GdAlO3 perovskite (Pnma) was studied in Boltzmann equation in r²SCAN (remark: without scattering by spins), where its ratio of maximum to minimum directional lattice thermal conductivity at 300 K from the Boltzmann transport equation with the r2SCAN functional equals 1.30, its κ_lat along the lowest-conductivity axis (T = 300 K, BTE, r²SCAN) equals 8.60 W m-1 K-1, its orientation-averaged phonon thermal conductivity at 300 K from r²SCAN Boltzmann transport calculations equals 9.91 W m-1 K-1 and its isotropically averaged lattice contribution to the thermal conductivity for a crystallite size of 20 nm at 300 K (DFT, r2SCAN) equals 3.79 W m-1 K-1.
Within Boltzmann equation in r²SCAN, Mn5O8 (C2/m, no. 12) (remark: without scattering by spins) is found to have a ratio of maximum to minimum directional lattice thermal conductivity at 300 K from the Boltzmann transport equation with the r2SCAN functional of 1.76, a κ_lat along the lowest-conductivity axis (T = 300 K, BTE, r²SCAN) of 8.35 W m-1 K-1 and an average lattice thermal conductivity at 300 K (r2SCAN) of 12.41 W m-1 K-1.
Gd7Pt2Te2 (Imm2, no. 44) was studied in Boltzmann equation in r²SCAN (remark: without scattering by electrons or spins; metallic, and in good metals electrons carry most of the heat; the lattice part leaves out scattering by electrons, so may be too high), where its ratio of maximum to minimum directional lattice thermal conductivity at 300 K from the Boltzmann transport equation with the r2SCAN functional equals 1.64, its κ_lat along the lowest-conductivity axis (T = 300 K, BTE, r²SCAN) equals 0.63 W m-1 K-1 and its average lattice thermal conductivity at 300 K (r2SCAN) equals 0.789 W m-1 K-1.
MnCr2O4 (Fd-3m) was studied in Boltzmann equation in r²SCAN (remark: without scattering by spins), where its ratio of maximum to minimum directional lattice thermal conductivity at 300 K from the Boltzmann transport equation with the r2SCAN functional equals 1.00, its κ_lat along the lowest-conductivity axis (T = 300 K, BTE, r²SCAN) equals 30.97 W m-1 K-1 and its average lattice thermal conductivity at 300 K (r2SCAN) equals 30.97 W m-1 K-1.
Ag2ZnSiTe4 (I-4, no. 82) was studied in Boltzmann equation in r²SCAN, where its ratio of maximum to minimum directional lattice thermal conductivity at 300 K from the Boltzmann transport equation with the r2SCAN functional equals 1.06, its κ_lat along the lowest-conductivity axis (T = 300 K, BTE, r²SCAN) equals 1.21 W m-1 K-1, its mean fractional phonon linewidth ⟨Γ/ω⟩ at T = 300 K from r²SCAN equals 3.8 % and its orientation-averaged phonon thermal conductivity at 300 K from r²SCAN Boltzmann transport calculations equals 1.26 W m-1 K-1.
Within Boltzmann equation in r²SCAN, Gd2GeO5 (P2_1/c, no. 14) (remark: without scattering by spins) is found to have a ratio of maximum to minimum directional lattice thermal conductivity at 300 K from the Boltzmann transport equation with the r2SCAN functional of 1.74, a κ_lat along the lowest-conductivity axis (T = 300 K, BTE, r²SCAN) of 1.46 W m-1 K-1 and an average lattice thermal conductivity at 300 K (r2SCAN) of 2.14 W m-1 K-1.
Within Boltzmann equation in r²SCAN, Ga2GeSe (I-42d) is found to have a ratio of maximum to minimum directional lattice thermal conductivity at 300 K from the Boltzmann transport equation with the r2SCAN functional of 1.03, a κ_lat along the lowest-conductivity axis (T = 300 K, BTE, r²SCAN) of 9.62 W m-1 K-1, a mean fractional phonon linewidth ⟨Γ/ω⟩ at T = 300 K from r²SCAN of 1.2 % and an orientation-averaged phonon thermal conductivity at 300 K from r²SCAN Boltzmann transport calculations of 9.82 W m-1 K-1.
BaMgCoN2 (C2/m, no. 12) was studied in Boltzmann equation in r²SCAN (remark: without scattering by spins), where its ratio of maximum to minimum directional lattice thermal conductivity at 300 K from the Boltzmann transport equation with the r2SCAN functional equals 1.70, its κ_lat along the lowest-conductivity axis (T = 300 K, BTE, r²SCAN) equals 3.40 W m-1 K-1 and its orientation-averaged phonon thermal conductivity at 300 K from r²SCAN Boltzmann transport calculations equals 4.62 W m-1 K-1.
Y3PtO (Cmcm) was studied in Boltzmann equation in r²SCAN (remark: without scattering by electrons; metallic, and in good metals electrons carry most of the heat; the lattice part leaves out scattering by electrons, so may be too high), where its ratio of maximum to minimum directional lattice thermal conductivity at 300 K from the Boltzmann transport equation with the r2SCAN functional equals 1.77, its κ_lat along the lowest-conductivity axis (T = 300 K, BTE, r²SCAN) equals 0.96 W m-1 K-1 and its average lattice thermal conductivity at 300 K (r2SCAN) equals 1.4 W m-1 K-1.
CdZn4Se5 (I-4m2, no. 119) was studied in Boltzmann equation in r²SCAN, where its ratio of maximum to minimum directional lattice thermal conductivity at 300 K from the Boltzmann transport equation with the r2SCAN functional equals 1.62, its κ_lat along the lowest-conductivity axis (T = 300 K, BTE, r²SCAN) equals 5.32 W m-1 K-1, its mean fractional phonon linewidth ⟨Γ/ω⟩ at T = 300 K from r²SCAN equals 1.3 % and its orientation-averaged phonon thermal conductivity at 300 K from r²SCAN Boltzmann transport calculations equals 7.51 W m-1 K-1.
EuB2S4 (P2_1/c, no. 14) was studied in Boltzmann equation in r²SCAN (remark: without scattering by spins), where its ratio of maximum to minimum directional lattice thermal conductivity at 300 K from the Boltzmann transport equation with the r2SCAN functional equals 2.01, its κ_lat along the lowest-conductivity axis (T = 300 K, BTE, r²SCAN) equals 1.46 W m-1 K-1 and its average lattice thermal conductivity at 300 K (r2SCAN) equals 2.15 W m-1 K-1.
InSiO3 (P-31m, no. 162) was studied in Boltzmann equation in r²SCAN, where its ratio of maximum to minimum directional lattice thermal conductivity at 300 K from the Boltzmann transport equation with the r2SCAN functional equals 1.52, its κ_lat along the lowest-conductivity axis (T = 300 K, BTE, r²SCAN) equals 19.07 W m-1 K-1, its mean fractional phonon linewidth ⟨Γ/ω⟩ at T = 300 K from r²SCAN equals 0.9 % and its orientation-averaged phonon thermal conductivity at 300 K from r²SCAN Boltzmann transport calculations equals 25.63 W m-1 K-1.
Y3RuO6 (R-3, no. 148) was studied in Boltzmann equation in r²SCAN (remark: without scattering by spins), where its ratio of maximum to minimum directional lattice thermal conductivity at 300 K from the Boltzmann transport equation with the r2SCAN functional equals 1.34, its κ_lat along the lowest-conductivity axis (T = 300 K, BTE, r²SCAN) equals 6.23 W m-1 K-1 and its average lattice thermal conductivity at 300 K (r2SCAN) equals 7.64 W m-1 K-1.
Ag6MnTaSe8 (F-43m, no. 216) was studied in Boltzmann equation in r²SCAN (remark: without scattering by spins), where its ratio of maximum to minimum directional lattice thermal conductivity at 300 K from the Boltzmann transport equation with the r2SCAN functional equals 1.00, its κ_lat along the lowest-conductivity axis (T = 300 K, BTE, r²SCAN) equals 0.95 W m-1 K-1 and its average lattice thermal conductivity at 300 K (r2SCAN) equals 0.946 W m-1 K-1.
Within Boltzmann equation in r²SCAN+rVV10, MnAs2Se4 (C2/m) (remark: without scattering by spins) is found to have a ratio of maximum to minimum directional lattice thermal conductivity at 300 K from the Boltzmann transport equation with the r2SCAN functional of 4.89, a κ_lat along the lowest-conductivity axis (T = 300 K, BTE, r²SCAN) of 0.58 W m-1 K-1 and an isotropically averaged lattice contribution to the thermal conductivity at 300 K (vdW-corrected r2SCAN) of 1.59 W m-1 K-1.
Within Boltzmann equation in r²SCAN, PtSiSb (Pbca) is found to have a ratio of maximum to minimum directional lattice thermal conductivity at 300 K from the Boltzmann transport equation with the r2SCAN functional of 1.73, a κ_lat along the lowest-conductivity axis (T = 300 K, BTE, r²SCAN) of 11.51 W m-1 K-1, a mean fractional phonon linewidth ⟨Γ/ω⟩ at T = 300 K from r²SCAN of 0.5 % and an orientation-averaged phonon thermal conductivity at 300 K from r²SCAN Boltzmann transport calculations of 15.43 W m-1 K-1.
In2PbTe (I-42d) was studied in Boltzmann equation in r²SCAN+rVV10 (remark: without scattering by electrons; metallic, and in good metals electrons carry most of the heat; the lattice part leaves out scattering by electrons, so may be too high), where its ratio of maximum to minimum directional lattice thermal conductivity at 300 K from the Boltzmann transport equation with the r2SCAN functional equals 1.19, its κ_lat along the lowest-conductivity axis (T = 300 K, BTE, r²SCAN) equals 1.05 W m-1 K-1 and its isotropically averaged lattice contribution to the thermal conductivity at 300 K (vdW-corrected r2SCAN) equals 1.19 W m-1 K-1.
CdAlBiTe (R3m) was studied in Boltzmann equation in r²SCAN, where its ratio of maximum to minimum directional lattice thermal conductivity at 300 K from the Boltzmann transport equation with the r2SCAN functional equals 1.15, its κ_lat along the lowest-conductivity axis (T = 300 K, BTE, r²SCAN) equals 6.11 W m-1 K-1, its mean fractional phonon linewidth ⟨Γ/ω⟩ at T = 300 K from r²SCAN equals 1.1 % and its orientation-averaged phonon thermal conductivity at 300 K from r²SCAN Boltzmann transport calculations equals 6.73 W m-1 K-1.
Within Boltzmann equation in r²SCAN, Cu2InGaS4 (I-4) is found to have a ratio of maximum to minimum directional lattice thermal conductivity at 300 K from the Boltzmann transport equation with the r2SCAN functional of 1.07, a κ_lat along the lowest-conductivity axis (T = 300 K, BTE, r²SCAN) of 7.57 W m-1 K-1, a mean fractional phonon linewidth ⟨Γ/ω⟩ at T = 300 K from r²SCAN of 2.5 % and an orientation-averaged phonon thermal conductivity at 300 K from r²SCAN Boltzmann transport calculations of 7.91 W m-1 K-1.
Within Boltzmann equation in r²SCAN+rVV10, Si2Te (Cmcm, no. 63) (remark: without scattering by electrons) is found to have a ratio of maximum to minimum directional lattice thermal conductivity at 300 K from the Boltzmann transport equation with the r2SCAN functional of 19.48, a κ_lat along the lowest-conductivity axis (T = 300 K, BTE, r²SCAN) of 1.29 W m-1 K-1, an orientation-averaged phonon thermal conductivity at 300 K from r²SCAN Boltzmann transport calculations of 14.57 W m-1 K-1 and an average lattice thermal conductivity at 300 K for a grain size of 20 nm (r2SCAN+rVV10) of 5 W m-1 K-1.
Within Boltzmann equation in r²SCAN, CoTa2O6 (cobalt tantalate) (P4_2/mnm, no. 136) (remark: without scattering by spins) is found to have a ratio of maximum to minimum directional lattice thermal conductivity at 300 K from the Boltzmann transport equation with the r2SCAN functional of 1.22, a κ_lat along the lowest-conductivity axis (T = 300 K, BTE, r²SCAN) of 5.30 W m-1 K-1 and an average lattice thermal conductivity at 300 K (r2SCAN) of 6.1 W m-1 K-1.
Cu2ZnSiSe3S (Cm, no. 8) was studied in Boltzmann equation in r²SCAN, where its ratio of maximum to minimum directional lattice thermal conductivity at 300 K from the Boltzmann transport equation with the r2SCAN functional equals 1.04, its κ_lat along the lowest-conductivity axis (T = 300 K, BTE, r²SCAN) equals 5.25 W m-1 K-1, its mean fractional phonon linewidth ⟨Γ/ω⟩ at T = 300 K from r²SCAN equals 2.4 % and its orientation-averaged phonon thermal conductivity at 300 K from r²SCAN Boltzmann transport calculations equals 5.32 W m-1 K-1.
Within Boltzmann equation in r²SCAN, chalcopyrite BeSnAs2 (I-42d, no. 122) is found to have a ratio of maximum to minimum directional lattice thermal conductivity at 300 K from the Boltzmann transport equation with the r2SCAN functional of 1.11, a κ_lat along the lowest-conductivity axis (T = 300 K, BTE, r²SCAN) of 24.05 W m-1 K-1, a mean fractional phonon linewidth ⟨Γ/ω⟩ at T = 300 K from r²SCAN of 0.3 % and an orientation-averaged phonon thermal conductivity at 300 K from r²SCAN Boltzmann transport calculations of 25.81 W m-1 K-1.
Within Boltzmann equation in r²SCAN, GdBiO3 (R-3, no. 148) (remark: without scattering by spins) is found to have a ratio of maximum to minimum directional lattice thermal conductivity at 300 K from the Boltzmann transport equation with the r2SCAN functional of 1.19, a lattice thermal conductivity along the least conductive direction at 300 K (r2SCAN) of 2.85 W m-1 K-1 and an orientation-averaged phonon thermal conductivity at 300 K from r²SCAN Boltzmann transport calculations of 3.20 W m-1 K-1.